Calculations on a surface Ti atom (bonded to 5 O, and to O of the adsorbate; 1.3 Å below the adsorbate-free surface's top heavy atom; one of 2 alike) beside reacted hexafluoroacetylacetone (enol) (split into C5HF6O2 (on Ti) and H (on O)) on pristine (110) facet of rutile-type TiO2 (surface coverage 0.87 nm⁻²) with PBEsol ΔSCF on r2SCAN+rVV10 geometries (remark: its lab check passed, but had no case like this; its calibration, in a metal, may not carry over; other products may be lower; less sure, as electrons probably drifted into a level that the hole pulls down; less sure for a transition metal in a compound) yield an EB(Ti 2p3/2) (adsorbate-free surface E_vac = 0, calibrated to one experimental line) of 463.46 eV.